We ran HSE on ZnGa2SnO6 (R3) and found that its volume is 10.5 Å³ per atom. We ran HSE06+D3 on La2GeBr2 (#164) (+3.38% shear strain between [1-100] and [11-20]) (remark: doubtful) and found that its electron effective mass m* is 0.31 m0. We ran HSE on Al5Ga3N8 (C222) (-0.75% uniaxial strain along [100]) (remark: doubtful) and found that its mh* (harmonic average over directions) is 0.558 m0. When Rb4Mg2SnSi (#38) (on the lattice of Cs4Mg2SnSi) is calculated with evGW@r²SCAN, the computed band gap is 0.43 eV. We ran EAM (force field) on Co3Ni (P4/mmm) and found that its G_Hill is 66.65 GPa, its E_Hill is 177.7 GPa, its VRH Poisson's ratio is 0.333, its aggregate compressional wave velocity VP is 5.500 km s⁻¹, its S-wave velocity of the polycrystalline material is 2.751 km s⁻¹ and its Debye characteristic temperature from elastic data is 411.9 K. When magnesium germanium nitride (#8) is calculated with TPSS (remark: doubtful), the mh* (harmonic average over directions) is 1.344 m0. We ran DFT-LDA on Zr6CrSb2 (#189) and found that its DOS near EF (about ±0.2 eV) is 0.933 states/eV per atom. When Ba2Rh2Zn (#15) is calculated with PET-MAD-S 1.6 (machine-learned potential), the volume is 24.4 Å³ per atom.